First-principles data

Calculations on an Al antisite on the Cu site (Al_{Cu}) in Al3Cu2 (P-3m1) with PBEsol + defect scattering theory (remark: not checked against measurements) yield a direction-averaged residual resistivity per atomic percent in the dilute limit of 4.56 μΩ cm per at.%.

With ωB97M-V//ωB97X-D3(BJ), we obtain for the gas-phase dissociation SH(NEtMe) → S(NEtMe) + H (remark: not checked against measurements) an energy required to break the bond at T = 0 K of 2.91 eV.